Au₂GaSn₂ (Cmc2₁, #36), under uniaxial strain of +1.2% in the [010] direction; hybrid DFT (HSE06); theoretical electronic band gap: 0.00 eV
AgS₃SnTl (Cmcm, #63); PET-OMAD-S (machine-learned potential); volume: 22.7 Å³/atom